Hf4GeC2 in Cmcm, (023) surface by r2SCAN+rVV10 → E_surf 2.41 J/m^2